| crystal | space group | theory | N(E) within ~0.2 eV of EF [states/eV per atom] |
|---|---|---|---|
| Nb3TaC2N2 | Pmm2 | PBEsol | 0.538 |